Calculated properties

Task: estimate the HSE06 result for the (100) surface of TiSiNbGe3 (C2) (4.3 Å film) (remark: doubtful).
Answer: work function φ 4.41 eV

Task: estimate the HSE06 result for a neutral In_Hf center (14-fold site) in Hf6PtIn2 intermetallic (P-62m, hexagonal) (relative to the pure elements, supercell of 27 atoms) (remark: doubtful: it includes the strain energy of another functional's geometry).
Answer: defect formation enthalpy ΔH_f 0.19 eV